ordered Mg0.5Zn0.5GeO3 (No. 146), neutral zinc-on-germanium antisite (ZnGe) (site 1 of 2), 40-atom host supercell, chemical potentials taken from the elemental phases | MACE-MPA-0 (machine-learned potential) | formation energy 3.58 eV
MnCoPtNi, slab model of the (110) surface, slab thickness of about 8 Å, indexed in the ordered cell, Mn atoms nearest the surface replaced with Cu | PBEsol | mean distance to the nearest neighbour 2.460 Å | height between the outermost atoms 6.410 Å | distance from a replaced site to the nearest atom of the rest of the film 2.482 Å
ZrCo6Ge6 (No. 191), (10-11) facet, thickness t = 7.6 Å | r2SCAN (remark: doubtful: it includes the strain energy of another functional's geometry) | surface energy 1.66 J/m²
B2 CoAl (Pm-3m) | SevenNet-l3i5 (machine-learned potential) | formation energy -0.65 eV per atom [measured: formation enthalpy = -26.4 kcal/mol (CsCl type)]
As (Cmce), sheet, 5 layers | r²SCAN+D3(BJ) | ionization potential 4.47 eV
stishovite (SiO2) (No. 136), (110) facet, thickness t = 12.0 Å | r2SCAN | ionization potential 8.33 eV [measured: SiO2 (amorphous): ionisation energy = 9.4 eV]
Si2CGe (R3m), (11-20) surface, 5.1 Å film | PBE | surface energy 0.63 J/m²
SnSi2CGe2 (No. 44) | LDA | density of states within about 0.2 eV of the Fermi level 0.203 states/eV per atom
wurtzite InP (No. 186), (10-10) facet, thickness t = 7.1 Å | LDA | electron affinity 4.19 eV [measured: InP (zincblende, F-43m): electron affinity = 4.5 eV (298 K)]
Zr2TiSe6, neutral zirconium vacancy defect (VZr) in a sheet, 36-atom host supercell, chemical potentials taken from the elemental phases | SevenNet-0 (machine-learned potential) | formation energy 5.02 eV
AlPb (No. 123) | EAM (force field) (remark: doubtful: the cell and its end members may not have kept one structure) | energy of mixing from Pb and Al in the Fm-3m structure 234.5 meV/atom
Nb5C2N3 (No. 187), neutral nitrogen vacancy defect (VN) (site 2 of 2), simulation box of 40 atoms | r2SCAN | density of states within about 0.4 eV of the Fermi level 0.385 states/eV per atom
WSeTe (No. 186), two-dimensional (2D) nanosheet, N = 2 layers | LDA (remark: doubtful) | ionization potential 5.75 eV
Zr3Ag (No. 123), cadmium atom occupying a silver lattice site (CdAg), -1% biaxial strain in the (001) plane, 1/8 doping | PBEsol | substitution energy -0.41 eV
TiC, slab model of the (001) surface, ca. 13 Å thick, outermost titanium exchanged for niobium | PBE | density of states within about 0.2 eV of the Fermi level 0.237 states/eV per atom
Bi2O2Te (No. 139), (101) facet, thickness t = 7.7 Å | PBE | surface energy 0.37 J/m²
ordered Mg0.25Cd0.5Zn0.25O (No. 6), neutral magnesium vacancy defect (VMg), simulation box of 32 atoms | PBEsol | net spin moment of the cell 1.951 μB | largest spin moment on one atom 0.244 μB
NbWS2Se2 (No. 187), bromine atom occupying a sulfur lattice site (BrS), 1 of 8 replaced | rev-vdW-DF2 | density of states within about 0.4 eV of the Fermi level 0.468 states/eV per atom
Janus SnSSe (No. 156), two-dimensional (2D) nanosheet, N = 3 layers | HSE06@PBE (remark: doubtful) | electron affinity 5.57 eV
TiFeSb (F-43m), (110) surface, 4.2 Å film | BLYP | net magnetic moment 0.33 μB per atom
B12GeC2 (Cm), Si substituting for B (site 2 of 8), 1 in 24 | PBE (remark: doubtful) | net spin moment of the cell 0.348 μB | largest spin moment on one atom 0.150 μB
ordered Hf0.5Zr0.5O2 (No. 11) | PBE | volume 11.4 Å³ per atom
LaY2LuO6 (No. 156) | PBEsol | formation energy -3.52 eV per atom
Ta3Si5Ge (No. 5) | MACE-MPA-0 (machine-learned potential) | formation energy -0.43 eV per atom
LiIr3 (No. 44) | PBEsol | formation energy -0.12 eV per atom
ordered GaAs0.5Sb0.5 (No. 156), neutral gallium-on-arsenic antisite (GaAs), simulation box of 36 atoms | PBEsol | density of states within about 0.4 eV of the Fermi level 0.187 states/eV per atom
CdSiNSb (No. 156), (11-20) facet, thickness t = 9.8 Å | LDA | electron affinity 4.23 eV
GdSc4In3O12 (No. 156) | PBE | density 5.911 g/cm³ | mean distance to the nearest neighbour 2.164 Å | lattice constant a 3.449 Å | lattice constant c 23.82 Å | mean distance from Gd to its 7 nearest neighbours 2.391 Å | mean distance from In to its 7 nearest neighbours 2.327 Å
half-Heusler ZrCoBi, neutral cobalt vacancy defect (VCo), 48-atom host supercell, chemical potentials taken from the elemental phases | r²SCAN+rVV10 (remark: doubtful: it includes the strain energy of another functional's geometry) | formation energy 1.46 eV
pyrite-type CoSe2, (001) facet, thickness t = 5.8 Å | PBEsol | electron affinity 4.70 eV
A15 Ti3Ir | optB88-vdW | density of states within about 0.4 eV of the Fermi level 1.284 states/eV per atom
In3PAs2 (No. 156), (11-20) facet, thickness t = 4.3 Å | PBE | surface energy 0.39 J/m²